SiSeS (C2/m) by r2SCAN and r2SCAN+rVV10 → εs 6
AgMgInF6 (P42nm), holes by r2SCAN with spin–orbit coupling (remark: The holes are so heavy that they may hop rather than move in bands, which the calculation assumes) → thermoelectric power (TEP) at 900 K with doping of 1e+18 per cubic centimetre 839 uV/K, thermoelectric power (TEP) at 900 K with doping of 1e+19 per cubic centimetre 641 uV/K, thermoelectric power (TEP) at 900 K with doping of 1e+20 per cubic centimetre 442 uV/K, thermoelectric power (TEP) at 900 K with doping of 1e+21 per cubic centimetre 239 uV/K
Li3SmBi2 (P-3m1) by HSE06 → Seebeck coefficient S (undoped, DOS scattering, 300 K) 79 uV/K, Seebeck coefficient S (undoped, DOS scattering, 600 K) 81 uV/K, Seebeck coefficient S (undoped, DOS scattering, 900 K) 74 uV/K
YSbS3 (P21/m), positive charge carriers (holes) by r2SCAN with spin–orbit coupling (remark: The undoped crystal's own electrons and holes change the coefficient by 10 μV/K or more up to 10¹⁸ per cm³ at 900 K, and the second set's often at heavier doping and lower temperature too. Those values hang on the gap, and on giving electrons and holes the same relaxation time. r2SCAN usually makes a gap too narrow. HSE06 gives these bands a gap of 1.36 eV) → thermoelectric power (TEP) at 300 K with doping of 1e+18 per cubic centimetre 477 uV/K, thermoelectric power (TEP) at 300 K with doping of 1e+19 per cubic centimetre 284 uV/K, thermoelectric power (TEP) at 300 K with doping of 1e+20 per cubic centimetre 132 uV/K, thermoelectric power (TEP) at 300 K with doping of 1e+21 per cubic centimetre 41 uV/K
double perovskite Ba2SmSbO6, positive charge carriers (holes) by r2SCAN with spin–orbit coupling → thermoelectric power (TEP) at 300 K with doping of 1e+18 per cubic centimetre 755 uV/K, thermoelectric power (TEP) at 300 K with doping of 1e+19 per cubic centimetre 557 uV/K, thermoelectric power (TEP) at 300 K with doping of 1e+20 per cubic centimetre 360 uV/K, thermoelectric power (TEP) at 300 K with doping of 1e+21 per cubic centimetre 172 uV/K
lithium magnesium orthosilicate (P21/c), positive charge carriers (holes) by HSE06 with spin–orbit coupling (remark: The holes are so heavy that they may hop rather than move in bands, which the calculation assumes) → thermoelectric power (TEP) at 900 K with doping of 1e+18 per cubic centimetre 846 uV/K, thermoelectric power (TEP) at 900 K with doping of 1e+19 per cubic centimetre 648 uV/K, thermoelectric power (TEP) at 900 K with doping of 1e+20 per cubic centimetre 450 uV/K, thermoelectric power (TEP) at 900 K with doping of 1e+21 per cubic centimetre 251 uV/K
Cs4KLiGa2F12 (R-3m), positive charge carriers (holes) by HSE06 with spin–orbit coupling (remark: The holes are so heavy that they may hop rather than move in bands, which the calculation assumes) → thermoelectric power (TEP) at 300 K with doping of 1e+18 per cubic centimetre 813 uV/K, thermoelectric power (TEP) at 300 K with doping of 1e+19 per cubic centimetre 614 uV/K, thermoelectric power (TEP) at 300 K with doping of 1e+20 per cubic centimetre 416 uV/K, thermoelectric power (TEP) at 300 K with doping of 1e+21 per cubic centimetre 216 uV/K
Ba2ZnSb2 (Ibam) by HSE06 with spin–orbit coupling → intrinsic Seebeck coefficient at 300 K 278 uV/K, intrinsic Seebeck coefficient at 600 K 131 uV/K, intrinsic Seebeck coefficient at 900 K 68 uV/K